* Nb$_{2}$Ru$_{2}$C$_{3}$ (C2/m), +1% (010) biaxial strain: r2SCAN DOS within ~0.2 eV of E$_{F}$ 0.367 states/eV per atom, total energy per atom referenced to zero strain 2.669 meV atom⁻¹, mean in-plane stress σ$_{∥}$ (positive = tensile) 3.618 GPa
* Heusler SnNi$_{2}$U: PBEsol DOS within ~0.2 eV of E$_{F}$ 1.326 states/eV per atom, average band velocity magnitude at E$_{F}$ 1.776 10⁵ m/s, shear modulus (VRH average) 51.88 GPa, Hill Young's modulus E$_{H}$ 140.8 GPa, elastic constant C$_{11}$ 257.0 GPa, elastic constant C$_{12}$ 116.7 GPa
* V$_{3}$N (P6$_{3}$22): r2SCAN DOS within ~0.2 eV of E$_{F}$ 1.120 states/eV per atom
* Al$_{4}$Pt$_{2}$Mg$_{3}$ (C2/m): r2SCAN DOS within ~0.2 eV of E$_{F}$ 0.278 states/eV per atom
* Ru2NiAl3 (P4/mmm): SCAN DOS within ~0.2 eV of E$_{F}$ 0.523 states/eV per atom
* PdV$_{5}$ (P4/mmm), (001)-plane biaxial strain: +1.6%, cell clamped out of plane: optB88-vdW DOS within ~0.2 eV of E$_{F}$ 1.193 states/eV per atom
* PdNi2B (Cmcm), +1% biaxial strain in the (001) plane, other dimensions held: BLYP DOS within ~0.2 eV of E$_{F}$ 0.621 states/eV per atom
* Fe$_{3}$MnHf$_{4}$ (P4/mmm), at p = 2 GPa: r2SCAN DOS within ~0.2 eV of E$_{F}$ 0.399 states/eV per atom, spin polarization near the Fermi level -48.01 %, maximum local spin moment 0.736 μ_B
* L10 IrTi, under uniaxial strain of +0.8% in the [110] direction: HSE06 DOS within ~0.2 eV of E$_{F}$ 0.586 states/eV per atom, average band velocity magnitude at E$_{F}$ 5.736 10⁵ m/s, total energy per atom referenced to zero strain 0.563 meV atom⁻¹, uniaxial tensile stress (negative in compression) 1.454 GPa
* AlFe$_{6}$Ge (P$\bar{6}$m2), FM ordering: optB88-vdW DOS within ~0.2 eV of E$_{F}$ 0.672 states/eV per atom, spin polarization near the Fermi level -20.39 %, maximum local spin moment 2.124 μ_B
* Ga$_{2}$AuAgLa (P4/nmm), in the LaRhAuGa$_{2}$ lattice: HSEsol DOS within ~0.2 eV of E$_{F}$ 0.488 states/eV per atom
* TiSb$_{3}$P (Pm), under uniaxial strain of +1% in the [010] direction: PBEsol DOS within ~0.2 eV of E$_{F}$ 0.676 states/eV per atom, total energy per atom referenced to zero strain 0.844 meV atom⁻¹, uniaxial tensile stress (negative in compression) 0.992 GPa
* copper(II) carbodiimide (R$\bar{3}$m): r2SCAN DOS within ~0.2 eV of E$_{F}$ 0.483 states/eV per atom, average band velocity magnitude at E$_{F}$ 3.926 10⁵ m/s
* AlMo$_{4}$GeC$_{2}$ (P$\bar{6}$m2), in the Nb$_{4}$AlGeC$_{2}$ lattice: SCAN DOS within ~0.2 eV of E$_{F}$ 0.572 states/eV per atom
* Sn$_{3}$Mg$_{4}$ (Immm): HISS DOS within ~0.2 eV of E$_{F}$ 0.303 states/eV per atom
* Ta$_{2}$HfN (P4/nmm): r2SCAN DOS within ~0.2 eV of E$_{F}$ 0.613 states/eV per atom, shear modulus (VRH average) 86.93 GPa, Hill Young's modulus E$_{H}$ 231.0 GPa, elastic constant C$_{11}$ 294.9 GPa, elastic constant C$_{12}$ 181.7 GPa, elastic constant C$_{13}$ 177.6 GPa
* GaIn$_{4}$AsBi$_{4}$ (R3m), in the GaIn$_{4}$AsSb$_{4}$ lattice: PBEsol DOS within ~0.2 eV of E$_{F}$ 0.150 states/eV per atom
* RuCoAg2Al6 (P3m1), -3.6% biaxial strain in the (10-10) plane: r2SCAN DOS within ~0.2 eV of E$_{F}$ 0.339 states/eV per atom, total energy per atom referenced to zero strain 33.89 meV atom⁻¹, mean in-plane stress σ$_{∥}$ (positive = tensile) -9.815 GPa
* Al$_{3}$Ir$_{2}$RuSc$_{3}$ (P$\bar{6}$2m), under uniaxial strain of -2.4% in the [0001] direction: r2SCAN DOS within ~0.2 eV of E$_{F}$ 0.745 states/eV per atom, total energy per atom referenced to zero strain 3.379 meV atom⁻¹, uniaxial tensile stress (negative in compression) -2.760 GPa
* americium(IV) oxide (Fm$\bar{3}$m): r2SCAN (remark: doubtful) DOS within ~0.2 eV of E$_{F}$ 0.715 states/eV per atom, average band velocity magnitude at E$_{F}$ 2.441 10⁵ m/s, spin polarization near the Fermi level 100 %
* FePt6Ni (P4/mmm): PBEsol DOS within ~0.2 eV of E$_{F}$ 1.134 states/eV per atom, maximum local spin moment 3.133 μ_B
* VPtS2Te2 (P2/m): rev-vdW-DF2 DOS within ~0.2 eV of E$_{F}$ 0.462 states/eV per atom, spin polarization near the Fermi level 43.23 %, maximum local spin moment 1.400 μ_B
* Al$_{3}$Co$_{4}$Ge (Pmmm): WC DOS within ~0.2 eV of E$_{F}$ 0.544 states/eV per atom, spin polarization near the Fermi level 46.80 %, maximum local spin moment 0.443 μ_B
* BaSrAu3 (Amm2), at 4 GPa: SCAN DOS within ~0.2 eV of E$_{F}$ 0.410 states/eV per atom